DFT results

- the aqueous reaction HCl + Zr(OH)3(OZrF2(OH)) → ZrF2Cl(OH) + Zr(OH)4, undissociated molecules at 1 mol/L in pure water, no explicit solvent: ωB97M-V/C-PCM//B3LYP-D4 (remark: checked against only a few measurements) Gibbs free energy of reaction at 25 °C -22.7 kJ mol⁻¹
- amorphous In2O3, O atom (bonded to 3 In; 3.32 Å from the defect) at interstitial H (charge -1; as H on metal; nearest metals In at 1.7 Å, In at 2.2 Å, In at 2.6 Å, In at 2.8 Å and In at 2.9 Å): r2SCAN (remark: not checked against measurements; a learned potential made the glass; usually not the lowest form at this charge; without the cell's charged background, about 0.2 eV higher per unit of positive charge; with the core hole its sign may differ) initial-state oxygen 1s core-electron binding energy minus its mean value in the film without defects -0.07 eV, defect-induced initial-state shift in the O 1s binding energy of the same atom -0.11 eV
- SiO2(101) (α-cristobalite, 4.9 single silanols/nm²), band of the antisymmetric Ru-C stretch of CH bonded to two C and Ru (mixed with the skeletal bend at CH bonded to two C and Ru; one mode per cell) at the reacting site before the step O-Ru(C5H5)* + H2O → O-Ru(OH)* + CpH (earlier: RuCp2 binds at O-H and loses Cp as CpH), 1.6 nm² cell: PBEsol ⟨d⟩ of the stretching bonds 2.079 Å
- cleavage of the In–O bond of In(OH)2(H2O)–OSi(OH)3, a molecular model of indium silicate, by HF together with H3O⁺ in water, 3 further explicit waters, etchant at 1 mol/L, its parts already together, a path on which the metal first binds the new group: PBE0-D3(BJ)/SMD//B3LYP-D4 (remark: this method missed its lab check; the metal has fewer neighbors than in many solids, so may react far more easily than its film; the metal may hold too few waters; ωB97M-V's barriers on metals are below measured ones; forms with a further bridge, which can be much lower, were left out) activation free energy at 25 °C (largest rise from the reactants or any earlier minimum) 47.3 kJ mol⁻¹, log10 of the pseudo-first-order Eyring rate constant per bond in s⁻¹ at 25 °C and 1 mol/L preassociated etchant 4.5
- Mg-doped layered hexagonal ZnS (25% of cation sites, layers held flat), stress-free, one quasi-random Zn36Mg12S48 cell: HSE06 on r2SCAN+rVV10 geometries (remark: this method missed its lab check) calculated band gap (counting any defect levels) 2.73 eV
- amorphous Ga2O3, Ga atom (bonded to 4 O; to 5 O without the defect; 2.10 Å from the defect) at an O vacancy (charge +2; the missing O was bonded to 3 Ga; nearest metals Ga at 1.6 Å, Ga at 2.0 Å, Ga at 2.1 Å, Ga at 3.6 Å and Ga at 3.6 Å): r2SCAN (remark: such values missed their lab check; a learned potential made the glass; includes a lasting rearrangement of the glass) NQCC C_Q for Ga-71 13.2 MHz, electric field gradient asymmetry parameter 0.66
- clean Ni(111), ordered monolayer of the carboxylic acid C5H10O2 (R-COOH → RCOO* + ½ H2, R = butyl), 5.5 molecules per nm², 2 per cell: optB88-vdW on rev-vdW-DF2 geometries (remark: not checked against measurements) reaction energy per molecule relative to the uncoated surface and gas-phase molecules (negative = favorable) -1.32 eV
- HCN* → CH* + N* on the Al-terminated NiAl(100) surface: optB88-vdW//rev-vdW-DF2 (remark: not checked against measurements) energy of reaction with all species adsorbed separately -0.81 eV
- reconstructed amorphous Si3N4 with NH2 and NH, plus 3.4 HCl per nm², recoil ejection of NH3 from the surface, kick along the outward normal to the group NH3 as a whole, which has 1 N-Si bond to the surface and whose N lies 2.00 Å below the highest atom, 1.16 nm² cell at 0 K: RPBE on r2SCAN geometries (remark: not checked against measurements; a learned potential made the glass) single-point removal energy of neutral NH3 with no geometry optimization 2.72 eV
- dissociation of SiHF3* into SiF3* and H* on the Si-terminated HfSi(210) surface (lattice parameters b < c < a): r2SCAN+rVV10//rev-vdW-DF2 (remark: not checked against measurements) energy of reaction with all species adsorbed separately 0.07 eV
- gas-phase reaction MoCp2 + Si(OH)(OSiH3)3 → MoH(OSi(OSiH3)3)Cp2, second reactant: a molecular model of a lone silanol; surface modeled: silica: ωB97X-D3(BJ) distance in the product between the formerly bonded H and O atoms 2.46 Å, Mayer bond order of the broken H-O bond in the product 0.00, length of the newly formed Mo–H bond in the product 1.66 Å, Mayer bond order of the product's new molybdenum–hydrogen bond 0.82, length of the newly formed Mo–O bond in the product 2.07 Å, Mayer bond order of the product's new molybdenum–oxygen bond 0.58
- a single Ni adatom on Ru(0001) under 3% of biaxial tension: r2SCAN+rVV10 (remark: not checked against measurements) minimum activation energy for surface diffusion by hopping 0.367 eV